DFT results

Compound	Space group	Theory	Result	observed
Mn7GeN2	#123	DFT-r2SCAN	electronic DOS at the Fermi energy 0.50 per eV per atom	-
VPbLiO5	#15	DFT-HSE06	calculated Eg 2.89 eV	-
CrSr2BaO5	#140	r2SCAN+U shifted to the HSE06 gap	ordinary index no at 589 nm (E ⊥ c) 1.95; refractive index n in the crystallographic c direction at λ = 589 nm 2.04	-
InPt2Pr2	#127	DFT-r2SCAN	indium electric field gradient (Vzz) 5.19 ×10²¹ V/m²; EFG asymmetry parameter η at the In site 0.00; magnitude of CQ(In) 96.8 MHz; highest-frequency In NQR line 16.1 MHz	-
Sn3Nb2Hf3	#193	DFT-r2SCAN	mean atoms-in-molecules (AIM) charge on Hf 1.11 e; mean atoms-in-molecules (AIM) charge on Nb 0.51 e; mean atoms-in-molecules (AIM) charge on Sn -1.45 e	-
ThCe2N3	#164	DFT-r2SCAN	cerium site moment 0.69 μB	-
La3BaS4	#194	r2SCAN+rVV10	absorption cross section per unit volume of a small sphere in water from 400 to 700 nm 25 μm²/μm³; absorption cross section per unit volume of a small sphere in water from 700 to 1350 nm 28 μm²/μm³	-
miguelromeroite (Mn5(HAsO4)2(AsO4)2·4H2O)	-	r2SCAN+U shifted to the HSE06 gap	static refractive index n(0) 1.71; electronic contribution to the dielectric constant 2.94; index of refraction n for 589 nm light 1.74; birefringence in the long-wavelength limit 0.009; double refraction for 589 nm light 0.010; Abbe's number 45	refractive index = 1.729 (villyaellenite, at 589 nm, greatest principal value)
Y2BC	#12	r2SCAN+rVV10	modulus of elasticity in shear 44.1 GPa; elastic modulus (E) 108 GPa; Poisson's ratio 0.23; D_calc 4.40 g/cm3; bulk modulus B 60.4 GPa; universal anisotropy 1.3	-
Hg2SeO2F2	#13	r2SCAN+rVV10	mean atoms-in-molecules (AIM) charge on Hg 0.68 e; mean atoms-in-molecules (AIM) charge on Se 2.17 e; mean atoms-in-molecules (AIM) charge on O -1.06 e; mean atoms-in-molecules (AIM) charge on F -0.70 e	-
PtGe13Si17P	#1	DFT-r2SCAN	mean atoms-in-molecules (AIM) charge on Pt -1.29 e; mean atoms-in-molecules (AIM) charge on Ge -0.15 e; mean atoms-in-molecules (AIM) charge on Si 0.23 e; mean atoms-in-molecules (AIM) charge on P -0.79 e	-
GdRaF5	#15	DFT-r2SCAN	saturation magnetisation μ_0M_s 0.72 T	-
BaCaCu2As2	P-3m1	DFT-r2SCAN	Cu–As nearest-neighbor distance 2.45 angstrom; Ca–Cu nearest-neighbor distance 3.10 angstrom; Ba–As nearest-neighbor distance 3.39 angstrom	-
AmHF10B2	#11	DFT-r2SCAN	convex hull distance ΔE_hull 0.0 meV/atom; cohesive energy per atom 4.99 eV per atom; D_calc 4.46 g/cm3; SOC-corrected formation energy -3.155 eV per atom	-
Cu2NaRbF6	#123	DFT-r2SCAN	copper site moment 0.77 μB	-
Al4RhCo3	#123	DFT-r2SCAN	Co–Al nearest-neighbor distance 2.46 angstrom; Rh–Al nearest-neighbor distance 2.56 angstrom	-